Simulation summary

rev-vdW-DF2 gives the reaction CH3NC(CH3)O* + O* → CH3C(O)NCH2* + OH* on Rh(111) (remark: this method missed its lab check) an activation barrier from the separately adsorbed reactants of 1.37 eV.

rev-vdW-DF2 gives the reaction RuF2* + H* → RuF* + HF* on Ru(0001) (remark: this method missed its lab check; a lower path, on which other bonds change too, may exist) an activation barrier from the separately adsorbed reactants of 1.13 eV.

optB88-vdW//rev-vdW-DF2 gives the reaction Mo(EtCp)* + O* → Mo(cyclo[C(CHCH3)CHCHCHCH])* + OH* on Mo(110) (remark: the same calculation in rev-vdW-DF2 missed its lab check; the barrier may be too low, as DFT didn't follow the whole path) an activation barrier from the separately adsorbed reactants of 1.52 eV.

RPBE//rev-vdW-DF2 predicts that the elementary step *IrCl(CO)3 + *Si(CH3)3 → *Ir(CO)3 + *SiCl(CH3)3 on the Ir(111) surface has an activation barrier from the separately adsorbed reactants of 1.26 eV.

r2SCAN+rVV10//rev-vdW-DF2 predicts that the reaction Mo(N(CH3)2)* + H* → Mo* + HN(CH3)2* on Si-terminated Mo3Si(110) (remark: the same calculation in rev-vdW-DF2 missed its lab check; the saddle is only one stage's, and another may be higher; DFT didn't follow the whole path) has an activation barrier from the separately adsorbed reactants of 1.56 eV.